{"compound": "beta-gallium sesquioxide", "system": "Cr_Ga center, charge 0, spin 3/2, on the Ga site with 6 O at a mean 2.00 Å, about Cs symmetry, nucleus: Ga with 4 O at 1.83 to 1.86 Å, 3.3 Å from the atom with the most spin", "method": "PBEsol on HSE06 geometries", "quadrupole coupling eQVzz/h of ⁶⁹Ga [MHz]": 15.2, "net spin on the atom (in its Voronoi cell) [electrons]": 0.004}
{"compound": "wurtzite GaN", "space_group": "P63mc", "system": "Ga on N's site, charge 0, spin 1, about C3v symmetry, nucleus: Ga with 4 N at 1.95 to 1.96 Å, 3.73 Å from the atom with the most spin, mean of 3 alike", "method": "HSE06 hybrid DFT", "quadrupole coupling eQVzz/h of ⁶⁹Ga [MHz]": 3.61, "field-gradient asymmetry η": 0.83, "net spin on the atom (in its Voronoi cell) [electrons]": 0.000, "net s spin on the atom (in its PAW sphere) [electrons]": -0.001, "net p spin on the atom (in its PAW sphere) [electrons]": -0.002}
{"compound": "indium gallium zinc oxide", "space_group": "P2/m", "system": "nearest-neighbor F_O–Li_Zn pair, Ga and Zn ordered in rows, charge +2, spin 1, on the O site with 3 In and 1 Zn at a mean 2.12 Å, about C1 symmetry, nucleus: Ga with 5 O at 1.85 to 2.09 Å, 1.97 Å from the atom with the most spin, mean of 2 alike", "method": "HSE06 hybrid DFT", "quadrupole coupling eQVzz/h of ⁶⁹Ga [MHz]": 22.3, "field-gradient asymmetry η": 0.71, "net spin on the atom (in its Voronoi cell) [electrons]": -0.011, "net s spin on the atom (in its PAW sphere) [electrons]": -0.004, "net p spin on the atom (in its PAW sphere) [electrons]": -0.009, "net d spin on the atom (in its PAW sphere) [electrons]": -0.001}